Compound & Theory & Remark & Formation energy relative to Al(s), HCl(g) and H$_2$(g) [eV] \\
\hline
AlCl4 adsorbed on Al-terminated NiAl(100) & RPBE//rev-vdW-DF2 & the same calculation in rev-vdW-DF2 missed its lab check; some starts fell apart, so it may be short-lived & -5.92 \\